First-principles data

With harmonic transition-state theory on r²SCAN+rVV10//rev-vdW-DF2, we obtain for the reaction Ti(CH3)Cl3* + Si* → Ti(CH3)Cl2* + SiCl* on Si-terminated C54-TiSi2(111) (remark: the same calculation in rev-vdW-DF2 missed its lab check on barriers; a pose that displaces a surface atom is lower; the barrier may be too low, as DFT didn't follow the whole path) a common logarithm of the rate constant of the back reaction in s⁻¹ per site, at 300 °C and unit coverages of 10.1.